DFT results

Sn3GeSSe7 in Cm | HISS | calculated VBM–CBM gap: 1.32 eV